Computed values

Task: estimate the r2SCAN result for Pt4RhV3 [#38].
Answer: ΔHf -0.54 eV/atom

Task: estimate the r2SCAN result for Cu2Y2O5(010) [#12] (film 7.8 angstroms in thickness).
Answer: conduction band minimum below the vacuum level 4.26 eV